When La2PtZn2 [C2/m] is calculated with r²SCAN, the atomic volume is 24.7 Å3/atom.

We ran HSE06 on rhombohedral CaGa₂P₂ [No. 166] and found that its calculated Eg is 0.68 eV.